With ωB97M-V//r2SCAN+rVV10, we obtain for the reaction O-[C8H11O2Si]* + HfCp(NMe2)3 → O-Hf(C5H5)(NMe2)2* + [C8H11O2Si]NMe2* (HfCp(NMe2)3 = (cyclopentadienyl)tris(dimethylamido)hafnium) at a full inhibitor layer of trimethoxy(phenyl)silane (bound by SiPh(OMe)3 + H* → SiC8H11O2* + CH4O; 2.5 per nm²), less one molecule per cell, on amorphous HfO2 with 6.7 OH/nm² (1.19 nm² of surface per supercell) (remark: not checked against measurements; a spectator ligand has slipped on or left its metal; one patch of a glass that a learned potential made; other bonds change too; the reference layer relaxed to a lower form) a reaction energy (from the separated reactants to the adsorbed products) of 0.59 eV.